Task: estimate the GGA-PBE result for Sr3FeWO7 [#107] (remark: doubtful).
Answer: density of states within about 0.4 eV of the Fermi energy 0.337 states/eV per atom and spin polarization near EF -43.73 %

Task: estimate the GGA-PBEsol result for InB5P2Sb4 [P3m1].
Answer: density of states within about 0.4 eV of the Fermi energy 0.093 states/eV per atom

Task: estimate the GGA-PBEsol result for Be3MnAu3Ag [#146].
Answer: density of states within about 0.4 eV of the Fermi energy 0.297 states/eV per atom and max. atomic spin moment ms 3.698 μ_B

Q: What does GGA-PBE give for Nb3Mo5N8 [#8] (+1.6% uniaxial strain along [100]) (remark: doubtful: the differences between the cells may be largely numerical noise or rounding)?
A: The density of states within about 0.4 eV of the Fermi energy is 0.452 states/eV per atom.

Task: estimate the vdW-DF2 result for NbO2 [#12].
Answer: density of states within about 0.4 eV of the Fermi energy 0.342 states/eV per atom

Task: estimate the r²SCAN result for Hf4Ti3N7 [#12] (+2% uniaxial strain along [010]).
Answer: density of states within about 0.4 eV of the Fermi energy 0.379 states/eV per atom, elastic strain energy 5.543 meV atom⁻¹ and applied uniaxial stress (σ > 0 for tension) 8.054 GPa

Task: estimate the RPBE result for Mg6O4SeS [P-3m1].
Answer: density of states within about 0.4 eV of the Fermi energy 0.043 states/eV per atom

Q: What does GGA-PBEsol give for Zr10AlSi6Sn [#162]?
A: The density of states within about 0.4 eV of the Fermi energy is 0.602 states/eV per atom.

Task: estimate the GGA-PBEsol result for WTa5Cr2N8 [#8] (on the lattice of WMo5Cr2N8).
Answer: density of states within about 0.4 eV of the Fermi energy 0.414 states/eV per atom, spin polarization near EF -1.88 % and max. atomic spin moment ms 0.332 μ_B

Task: estimate the r²SCAN result for Zr2TiTaSi8 [#3].
Answer: density of states within about 0.4 eV of the Fermi energy 0.236 states/eV per atom

Q: What does SCAN give for Ti3TaNi2Al6 [#10]?
A: The density of states within about 0.4 eV of the Fermi energy is 0.538 states/eV per atom.

Q: What does LAK give for PbSi3C3Sn [#156] (on the lattice of GeSi3C3Sn)?
A: The density of states within about 0.4 eV of the Fermi energy is 0.197 states/eV per atom.

Q: What does LDA give for TaNbW2S8 [#25] (+1.5% biaxial strain in the (010) plane)?
A: The density of states within about 0.4 eV of the Fermi energy is 0.413 states/eV per atom.

Q: What does LDA give for Sn2Si4C5Ge [#6] (+1% uniaxial strain along [100])?
A: The density of states within about 0.4 eV of the Fermi energy is 0.086 states/eV per atom.

Task: estimate the rev-vdW-DF2 result for WMoP2I2 [Pmc21] (-4.5% biaxial strain in the (010) plane, other dimensions held).
Answer: density of states within about 0.4 eV of the Fermi energy 0.516 states/eV per atom, elastic strain energy 50.33 meV atom⁻¹ and mean in-plane stress (negative in compression) -9.002 GPa

Task: estimate the r²SCAN result for B1 YS.
Answer: density of states within about 0.4 eV of the Fermi energy 0.413 states/eV per atom

Task: estimate the GGA-PBEsol result for WTi3O8 [C2/m].
Answer: density of states within about 0.4 eV of the Fermi energy 0.516 states/eV per atom

Q: What does GGA-PBE give for Fe3Co2Pt [#74] (+1% biaxial strain in the (001) plane)?
A: The density of states within about 0.4 eV of the Fermi energy is 0.910 states/eV per atom, the spin polarization near EF is -62.43 %, the max. atomic spin moment ms is 2.824 μ_B, the elastic strain energy is 1.932 meV atom⁻¹ and the mean in-plane stress (negative in compression) is 2.560 GPa.

Task: estimate the rev-vdW-DF2 result for Sn3Nb3C4Ge2 [#156].
Answer: density of states within about 0.4 eV of the Fermi energy 0.486 states/eV per atom

Task: estimate the LDA result for Nb2VN3 [#187] (+3.6% biaxial strain in the (0001) plane, other dimensions held).
Answer: density of states within about 0.4 eV of the Fermi energy 0.272 states/eV per atom

Task: estimate the GGA-PBE result for Mn2Pt2GaBi [R3m] (no spin).
Answer: density of states within about 0.4 eV of the Fermi energy 1.937 states/eV per atom and energy referenced to the solution from a ferromagnetic initial guess 1505 meV per Mn atom

Q: What does optB88-vdW give for NbWMo2S8 [#25] (-3% biaxial strain in the (010) plane)?
A: The density of states within about 0.4 eV of the Fermi energy is 0.242 states/eV per atom.

Q: What does GGA-PBE give for V4CP2 [#189] (-4.5% uniaxial strain along [11-20])?
A: The density of states within about 0.4 eV of the Fermi energy is 0.627 states/eV per atom, the elastic strain energy is 23.71 meV atom⁻¹ and the applied uniaxial stress (σ > 0 for tension) is -14.82 GPa.

Task: estimate the LDA result for Sr2TiMnO6 [P4/mmm] (P4/mmm order with 33% unlike pairs) (remark: doubtful).
Answer: density of states within about 0.4 eV of the Fermi energy 0.139 states/eV per atom and spin polarization near EF 72.37 %